First-principles data

Hf-site W paired with Hf-site La ($\mathrm{W_{Hf}}$–$\mathrm{La_{Hf}}$) in monoclinic HfO$_{2}$ (space group P2$_{1}$/c) (charge -1, spin 1, about C1 symmetry, nucleus: O with 1 W at 2.00 Å, 1 Hf at 2.03 Å and 1 La at 2.41 Å, 2.0 Å from the atom with the most spin) was studied in hybrid DFT (HSE06), where its ¹⁷O A-tensor eigenvalue of smallest magnitude equals 0.94 MHz, its ¹⁷O principal hyperfine coupling constant (middle by magnitude) equals 4.78 MHz, its ¹⁷O A-tensor eigenvalue of largest magnitude equals -5.00 MHz and its core contribution to the ¹⁷O Fermi contact term equals 1.75 MHz.